Calculated properties

At the r2SCAN level, AgCNTe (Pnnm, no. 58) shows a me* of 0.51 m0.
At the PBEsol+SOC level, CsIrS2 (R3m, no. 160) shows a me* of 0.47 m0.
According to LDA, ZnLuAlS4 (I-4, no. 82) has a me* of 0.71 m0.
At the HISS level, C3H3BrN2O3 (P2_1/m, no. 11) shows a me* of 3.95 m0.
At the PBEsol+U level, Cs3TbF6 (Fm-3m) shows a me* of 0.47 m0.
According to HSE06+D3, C4H8N2O2Se (P-1, no. 2) ((010) in-plane biaxial strain of -1%) (remark: doubtful: the cell may not be fully relaxed) has a me* of 3.42 m0.
According to HSE06, Rb2CdSnTe4 (I-42m, no. 121) has a me* of 0.36 m0.
At the TM level, Sr4ZnCdPb4O2S12 (P-4) shows a me* of 0.21 m0.
According to r2SCAN, LiNbO3-type MgTiO3 (R3c) (+0.75% uniaxial strain along [1-100]) (remark: doubtful: two programs disagree under PBEsol) has a me* of 1.92 m0.
At the r2SCAN level, PbHfSe3 (Amm2, no. 38) shows a me* of 0.44 m0.
According to r2SCAN, BaCu2TiS4 (I222) has a me* of 1.02 m0.
At the BEEF-vdW level, r-boron nitride (R3m, no. 160) (pressurized to 4.5 GPa) shows a me* of 0.50 m0.
At the r²SCAN+D3(BJ) level, C4H16B5NO11 (P1) (remark: doubtful: the cell isn't fully relaxed) shows a me* of 0.71 m0.
According to HSE06+D3(BJ), C4H5N3O5 (P-1) (-2.4% biaxial strain in the (001) plane) has a me* of 3.59 m0.
According to HSE06, CaPb3Ge2O8 (C2) (+1% uniaxial strain along [010], other dimensions held) (remark: doubtful) has a me* of 1.21 m0.
In experiments on SiC (α, wurtzite, P63mc), the electron mass is 0.6 m_e. At the HSE06 level, 21H-silicon carbide shows a me* of 0.47 m0.